Computed values

Compound, System, Method, Remark, Result
interstitial oxygen near the 4H-SiC(11-20)/SiO2 interface, "host a-SiO2, depth from interface 2: 1.0 Å, bonded neighbors: 2 Si at q = +2, 2 Si at q = -2", hybrid DFT (HSE06), one site in one model; its rebonding leaves an atom further out short of a bond, "net spin moment (charge state -2) 0.00 μB; length of the O atom's shortest bond, to Si (charge state -2) 1.638 Å; intrinsic atomic orbital (IAO) charge of the O atom (charge state -2) -0.93 e"
O vacancy near the o-HfO2(100)/a-SiO2 interface, "0.4 Å from interface 2 on the orthorhombic HfO2 side, site coordinated by 2 Hf", hybrid DFT (HSE06), one site in one model, "net spin moment (charge state -1) 1 μB; shortest distance across the vacancy, Hf-Hf (charge state -1) 3.01 Å; largest Hirshfeld spin of one atom, on Hf (charge state -1) 0.35 μB"